Calculated properties

r2SCAN gives ordered Sn0.625Ge0.375O [#99] an orientationally averaged effective hole mass (harmonic average) of 2.940 m_e.